DFT results

| Formula | Symmetry | System | Method | Result |
|---|---|---|---|---|
| scheelite-type HfGeO4 (001) | - | film 5.2 angstroms in thickness | PBE | electron affinity 4.2 eV |
| Si4C3Ge | P-4m2 | neutral Si-on-Ge antisite, 32-atom cell, from the pure elements | PET-MAD-S 1.6 (machine-learned potential) | defect formation energy -0.3 eV |